Calculated properties

- LuY(BO₃)₂ in P2₁: PBE crystallographic density D_x 5.37 g/cc, decomposition energy (negative if stable) 24 meV per atom, atomization energy per atom 7.02 eV per atom
- LiY₂CuTe₄ in P3m1: DD-r2SCANH with spin-orbit coupling calculated bandgap energy 1.49 eV
- WMoTe4 in P-3m1: r2SCAN+D4 V/N 25.9 A^3/atom
- CuAlGe2P4 in I-4: r2SCAN+rVV10 crystallographic density D_x 3.87 g/cc, decomposition energy (negative if stable) -5 meV per atom, atomization energy per atom 4.06 eV per atom
- ZrZnAl₂ in P4/mmm: r²SCAN formation energy per atom -0.52 eV per atom
- LaRu2 in P63/mmc: PBEsol formation energy per atom -0.08 eV per atom
- K₂AgCoF₆ in P-1: r2SCAN+U max. atomic moment 3.09 μB, net magnetization 0.00 T, energy by which FM order is favored over the best competing order -13 meV per magnetic atom
- NaAuF₂ in R-3m: HSE06 calculated bandgap energy 3.13 eV